Simulation summary

periclase (MgO), V_O–N_O, global-minimum configuration found for each charge state
functional: DFT (r2SCAN)
remark: not checked against measurements
lowest principal elastic dipole moment at charge -1 and E_F = E_v (positive sign: defect expands the lattice): 6.7 eV
intermediate principal component of the defect elastic dipole in charge state -1, Fermi energy at the valence-band maximum, positive for a defect that expands the host: 7.3 eV
maximum eigenvalue of the elastic dipole tensor P_ij for q = -1 and E_F = E_VBM (positive = expansive): 7.5 eV

clean Si(111)-2×2 with adatoms, band of the antisymmetric C-H stretch of CH3 bonded to Si (2 modes per cell) at the reacting site after the step SiH3CH3(g) → SiH2CH3* + H* (at an adatom and the nearest rest atom (bare Si and bare Si)), A_cell = 1.5 nm²
functional: DFT (PBEsol)
remark: not checked against measurements; the product may have lower forms
IR intensity per cell with the field normal to the surface: 0.2 km/mol

the gas-phase dissociation n-C5H12⁺ → nBu⁺ (rearranged) + CH3, parent molecule: pentane
functional: ωB97M-V//ωB97X-D3(BJ)
remark: not checked against measurements
energy change on dissociation at 0 K: 0.72 eV

the gas-phase dissociation TeH(SH) → Te(SH) + H
functional: CCSD(T)//ωB97X-D3(BJ)
remark: not checked against measurements
energy required to break the bond at T = 0 K: 2.58 eV

layer of B adatoms on the (10-11) surface of Ru, lateral cell area: 0.93 nm²
functional: optB88-vdW//rev-vdW-DF2
average formation energy per adsorbate at a coverage of 1.1 nm⁻², relative to gas-phase BH₃ and H₂: -2.01 eV
average formation energy per adsorbate at a coverage of 4.3 nm⁻², relative to gas-phase BH₃ and H₂: -1.82 eV
average formation energy per adsorbate at a coverage of 7.6 nm⁻², relative to gas-phase BH₃ and H₂: -1.60 eV
average formation energy per adsorbate at a coverage of 11.9 nm⁻², relative to gas-phase BH₃ and H₂: -1.40 eV
average formation energy per adsorbate at a coverage of 15.1 nm⁻², relative to gas-phase BH₃ and H₂: -1.31 eV
average formation energy per adsorbate at a coverage of 17.3 nm⁻², relative to gas-phase BH₃ and H₂: -1.29 eV

the reaction Ir(acac)2* + H* → Ir(acac)* + Hacac* on Ir(111), Hacac: acetylacetone (enol), acac: acetylacetonate
functional: harmonic transition-state theory on rev-vdW-DF2
remark: this method missed its lab check on barriers; the saddle is only one stage's, and another may be higher; the barrier may be too low, as DFT didn't follow the whole path; DFT didn't follow the whole path
log10 of the site-normalized forward rate constant in s⁻¹ at unit coverages, 200 °C: 2.4
log10 of the site-normalized forward rate constant in s⁻¹ at unit coverages, 300 °C: 4.3
log10 of the site-normalized forward rate constant in s⁻¹ at unit coverages, 400 °C: 5.5
log10 of the reverse rate constant in s⁻¹ at 300 °C, per site at unit coverages: 4.1

isolated Mn atom on a single WSe₂ layer
functional: transition-state theory on rev-vdW-DF2 with r2SCAN+rVV10's prefactor
remark: the same calculation in r2SCAN+rVV10 missed its lab check on barriers; only a scale, as the barrier is under 3 kT
hopping rate per path in the easiest direction at 100 °C: 2.1e+11 s⁻¹
hopping rate per path in the easiest direction at 250 °C: 4.7e+11 s⁻¹
hopping rate per path in the easiest direction at 400 °C: 7.3e+11 s⁻¹

the gas-phase ligand exchange MoOF4 + AlCl3 → MoOClF3 + AlCl2F
functional: PW6B95-D3(BJ)//ωB97X-D3(BJ)
remark: not checked against measurements
ΔH_rxn at 298 K: -8.6 kJ mol⁻¹